Calculated properties

We ran phonons alone in r2SCAN, at 300 K on LiMg2Pd2Sb2 (P-4m2) and found that its electron mean free path λ at 300 K (r2SCAN) is 14.5 nm.
When beta-WP2 is calculated with phonons alone in r2SCAN, at 300 K, the electron mean free path λ at 300 K (r2SCAN) is 16.8 nm.
We ran phonons alone in r2SCAN, at 300 K on PrPd2Ag7 (P4/mmm, tetragonal) and found that its electron mean free path λ at 300 K (r2SCAN) is 22.5 nm.
We ran phonons alone in r2SCAN, at 300 K on Zr2Ag (I4/mmm) and found that its electron mean free path λ at 300 K (r2SCAN) is 7.2 nm.
When Ba2PtRhN2 (Pmmm, orthorhombic) is calculated with phonons alone in r2SCAN, at 300 K, the electron mean free path λ at 300 K (r2SCAN) is 28.3 nm.
We ran phonons alone in r2SCAN, at 300 K on TiAl2Ge (I4/mmm) and found that its electron mean free path λ at 300 K (r2SCAN) is 6.2 nm.
When ScBeC (P-6m2, hexagonal) is calculated with phonons alone in r2SCAN, at 300 K, the electron mean free path λ at 300 K (r2SCAN) is 8.0 nm.
When Ti4InC2S (P-6m2, hexagonal) is calculated with phonons alone in r2SCAN, at 300 K, the electron mean free path λ at 300 K (r2SCAN) is 15.5 nm.